| crystal | case | method | remark | infrared intensity (per cell, field normal to the surface) [km/mol] |
|---|---|---|---|---|
| Q³ α-cristobalite SiO2(101) surface (4.9 SiOH nm⁻²) | band of the rock of CH3 bonded to C (mixed with the rock of CH2 bonded to C and N; N-C stretch of CH2 bonded to C and N; the highest in wavenumber of 7 such; one mode per cell) at the reacting site after the step O-H* + Hf(NEt2)4 → O-Hf(NEt2)3* + HNEt2, supercell cross-section 1.6 nm² | r2SCAN+rVV10 | not checked against measurements; the product may have lower forms | 2.4 |